Simulation summary

Mn3Si3B2O12 (space group Ia-3d, #230); r2SCAN+U; calculated VBM–CBM gap: 4.22 eV